Calculated properties

DFT (PBEsol) run on Al3GaO6 in Cm, #8 finished: hole effective mass (harmonic mean over directions) = 3.402 m_0
DFT (PBEsol) run on InO4ScZn in R3m, #160 finished: hole effective mass (harmonic mean over directions) = 1.902 m_0, G_VRH = 53.63 GPa, Young's modulus (Voigt–Reuss–Hill average) = 144.3 GPa, second-order elastic constant C11 = 249.2 GPa, second-order elastic constant C12 = 155.3 GPa
DFT (PBE) run on GeO4Si in C2, #5 (remark: doubtful) finished: hole effective mass (harmonic mean over directions) = 3.347 m_0
DFT (PBEsol) run on 3C-SiC in F-43m, +0.5% biaxial strain in the (001) plane finished: hole effective mass (harmonic mean over directions) = 0.587 m_0, ΔE vs. the undeformed cell = 0.669 meV per atom, direction-averaged in-plane stress σ_ip (positive for tension) = 2.111 GPa [expt.: unstrained SiC (3C, F-43m): hole mass = 0.45 m_e]
DFT (PBE) run on Mg3O5Zn2 in R-3m, #166 finished: hole effective mass (harmonic mean over directions) = 1.112 m_0
DFT (PBE) run on HfO8Ti3 in Cm, #8, (001) in-plane biaxial strain of -2.25%, no out-of-plane cell relaxation finished: hole effective mass (harmonic mean over directions) = 1.378 m_0, direction-averaged in-plane stress σ_ip (positive for tension) = -10.01 GPa
DFT (PBEsol) run on O3SrTi in Imma, #74, lattice fixed to that of SrSnO3 (remark: doubtful) finished: hole effective mass (harmonic mean over directions) = 1.235 m_0
SCAN run on Sn9Pb3O16 in C222 finished: hole effective mass (harmonic mean over directions) = 0.929 m_0
SCAN run on Ca2O6SnTi in P4/mmm, #123, lattice fixed to that of Pb2TiSnO6 (remark: doubtful) finished: hole effective mass (harmonic mean over directions) = 1.205 m_0
DFT (PBE) run on O2Si in C2/c, #15, under biaxial strain of -0.75% in the (001) plane (remark: doubtful) finished: hole effective mass (harmonic mean over directions) = 2.655 m_0
WC run on C2CaCdO6 in R-3, #148 finished: hole effective mass (harmonic mean over directions) = 2.086 m_0
DFT (PBEsol) run on F3ISn2 in Cmcm, #63, -0.5% [100] uniaxial strain finished: hole effective mass (harmonic mean over directions) = 0.553 m_0, ΔE vs. the undeformed cell = 0.142 meV per atom, axial stress under uniaxial loading (tensile positive) = -0.334 GPa
PBE+D3(BJ) run on Al5As2P3 in Cm, #8 finished: hole effective mass (harmonic mean over directions) = 0.311 m_0
DFT (PBE) run on GeO2 in Pccn finished: hole effective mass (harmonic mean over directions) = 2.954 m_0
optB88-vdW run on Pt2S7SeSn2 in Cm, #8, -3% [100] uniaxial strain finished: hole effective mass (harmonic mean over directions) = 0.763 m_0
PBE+D3(BJ) run on BaO in P4/nmm, #129, lattice fixed to that of PbO (remark: doubtful) finished: hole effective mass (harmonic mean over directions) = 1.508 m_0
rVV10 run on BiGeSbTe4 in R-3m, #166, +2% [1-100] uniaxial strain finished: hole effective mass (harmonic mean over directions) = 0.080 m_0, ΔE vs. the undeformed cell = 2.521 meV per atom, axial stress under uniaxial loading (tensile positive) = 1.131 GPa
DFT-LDA run on Br2Na2OTl2 in I4/mmm, #139 finished: hole effective mass (harmonic mean over directions) = 0.470 m_0
r2SCAN meta-GGA run on Li2TaNbO6 in R-3, +4.5% biaxial strain in the (0001) plane (remark: doubtful) finished: hole effective mass (harmonic mean over directions) = 2.063 m_0
DFT (PBEsol) run on K2LiS4V in Fddd, #70, under biaxial strain of -1% in the (001) plane finished: hole effective mass (harmonic mean over directions) = 1.740 m_0, ΔE vs. the undeformed cell = 0.873 meV per atom, direction-averaged in-plane stress σ_ip (positive for tension) = -0.401 GPa
DFT (PBEsol) run on MgZn4S5 in R3m, -1.5% biaxial strain in the (0001) plane finished: hole effective mass (harmonic mean over directions) = 0.468 m_0, ΔE vs. the undeformed cell = 4.417 meV per atom, direction-averaged in-plane stress σ_ip (positive for tension) = -2.261 GPa
DFT (PBE) run on InO4Ta in P-4m2, #115, at a pressure of 2 GPa finished: hole effective mass (harmonic mean over directions) = 1.504 m_0
DFT (PBEsol) run on Al2O6SrZr in P4/mmm, #123, at a pressure of 9 GPa finished: hole effective mass (harmonic mean over directions) = 0.757 m_0
GFN1-xTB (tight binding) run on 2H-WSSe in P63mc, +2% biaxial strain in the (0001) plane, other dimensions held finished: hole effective mass (harmonic mean over directions) = 0.646 m_0, ΔE vs. the undeformed cell = 9.611 meV per atom, direction-averaged in-plane stress σ_ip (positive for tension) = 4.147 GPa